isolated neutral Li–Zr diatomic system, lowest electronic state found, spin-unrestricted; scalar-relativistic ωB97M-V (remark: unlike r2SCAN's); number of excess majority-spin electrons at a distance of 0.3 Å: 1; number of excess majority-spin electrons at a distance of 0.35 Å: 1; number of excess majority-spin electrons at a distance of 1.6 Å: 1; number of excess majority-spin electrons at a distance of 1.8 Å: 3; number of excess majority-spin electrons at a distance of 2 Å: 3
hydroxylated α-Al₂O₃(0001) surface with 15.3 bridging OH groups per nm², O atom (in C12H27HfO3; bonded to C and Hf; accepting an H bond from O; O-C 1.42 Å, O-Hf 2.00 Å; one of 2 alike) of the adsorbed product of the step O-H* + Hf(OtBu)4 → O-Hf(OtBu)3* + tBuOH, coverage 0.73 per nm²; r2SCAN ΔSCF on r2SCAN+rVV10 geometries (remark: not checked against measurements; the product may have lower forms); core-level O 1s binding-energy shift (relative to O bonded to C and Hf in gaseous Hf(OtBu)4): -1.48 eV; initial-state part of the O 1s shift (relative to O bonded to C and Hf in gaseous Hf(OtBu)4): -0.76 eV; final-state (screening) part of the O 1s shift (relative to O bonded to C and Hf in gaseous Hf(OtBu)4): -0.72 eV
cubic boron arsenide, Siᵢ, charge +2; r²SCAN; nearest-neighbor Si–B distance (4 B atoms): 2.08 Å; radial force constant k_r between Si and each of its 4 nearest B neighbours: 5.1 eV/Å²; nearest-neighbor Si–As distance (6 As atoms): 2.56 Å; radial force constant k_r between Si and each of its 6 nearest As neighbours: 5.6 eV/Å²
WSSe/WSe₂ van der Waals bilayer (AbA BcB, upper layer ordered Se-W-S from the interface), sites lettered from the bottom, anions in capitals, strained to a common lattice; DFT-LDA (remark: not checked against measurements); calculated E_g: 1.28 eV
M-phase (P21/c) Hf₀.₅Zr₀.₅O₂ (010) film with 6 layers of metal ions and vacuum on both sides, Hf and Zr in alternate planes, with 2 × (O added as a peroxide) on each face per 27 Å² cell; r2SCAN+rVV10 (remark: not checked against measurements); specific surface energy (mean of both faces, relative to the crystal and free O2 at 0 K): 1.62 J/m^2; energy with respect to the bulk monoclinic (P21/c) phase and isolated O₂ at 0 K: 446.7 meV per cation; adsorption energy per O atom as peroxide, relative to the bare film and O₂ (negative if favorable): -0.059 eV; magnitude of the vacuum-level offset between the two faces: 0.02 eV; ionisation energy minus that of the adsorbate-free film (taken from the bulk valence band edge, mean of both sides): 0.02 eV
beta-gallium(III) oxide, (v_{O}–C_{O}) defect complex, charge +1, spin 1/2, on the O site with 3 Ga at a mean 1.91 Å and the O site with 4 Ga at a mean 2.01 Å, about Cs symmetry, nucleus: Ga with 3 O at 1.87 to 1.89 Å and 1 C at 1.94 Å, 1.94 Å from the atom with the most spin; DD-PBE0 on HSE06 geometries (remark: this charge is never the stable one; the isotropic part lacks core polarization); ⁶⁹Ga isotropic hyperfine coupling: -117 MHz; ⁶⁹Ga anisotropic hyperfine parameter b (A∥ = a + 2b): 11.0 MHz
bare C54-TiSi2(001), reaction [C5H4N]* + HfCl4 → Cl* + [C5H4N]HfCl3* at a full inhibitor layer of pyridine (bound by pyridine → C5H4N* + H*; 3.8 per nm²), less one molecule per cell,, 1.57 nm² cell, gas at 10 Pa; transition-state theory on r2SCAN+rVV10 (remark: not checked against measurements; from a constrained structure, not a true saddle; the product can fall back, so it assumes a further step that takes 1 s; the slab has a lower form; the top may be a constrained point on the way into the layer; with estimated vibrations); lg(r_net / s⁻¹) per site, competing pathways excluded, T = 150 °C: -14.6; lg(r_net / s⁻¹) per site, competing pathways excluded, T = 250 °C: -14.4; lg(r_net / s⁻¹) per site, competing pathways excluded, T = 350 °C: -14.3
gaseous CdBr⁻, singlet, anion of: cadmium monobromide; ωB97X-D3(BJ); energy of zero-point vibrations: 0.008 eV; harmonic vibrational wavenumber: 128 cm-1
gaseous AlH(iBu), name: hydrido(isobutyl)aluminium; B2GP-PLYP-D3(BJ)//ωB97X-D3(BJ); adiabatic ionisation energy: 6.14 eV
gallium(III) phosphide, Si_{Ga}, charge +1, atom: Ga with 4 P at 2.35 to 2.40 Å, 3.9 Å from the defect; r2SCAN ΔSCF (remark: such values missed their lab check, which had only other elements); Ga 2p core-electron binding energy shift (ΔCEBE) relative to the pristine lattice: 0.34 eV; initial-state Ga 2p binding-energy shift with respect to the pristine crystal: 0.34 eV; screening contribution to the Ga 2p binding-energy shift with respect to the pristine crystal: 0.00 eV
beta-silicon nitride [No. 176], Re_{Si}, net spin 1 μB at charge -4 and 2 μB at charge -5, in a metastable form at charge -4; DD-r2SCAN (remark: one charge is never the lowest (negative U); a lower electronic state was found; an unsure charge correction); transition level (4−/5−) above E_v: 4.94 eV; transition level (4−/5−) below E_c: 2.01 eV
dissociation of adsorbed CH₂CH into adsorbed CH₂ and CH on the Si-terminated CoSi₂(111) surface; harmonic transition-state theory on rev-vdW-DF2 (remark: this method missed its lab check on barriers); log10 of the forward rate constant in s⁻¹ at 200 °C: -3.9; log10 of the forward rate constant in s⁻¹ at 300 °C: -0.9; log10 of the forward rate constant in s⁻¹ at 400 °C: 1.2; log10 of the backward rate constant in site⁻¹ s⁻¹ at 300 °C and unit coverages: 6.7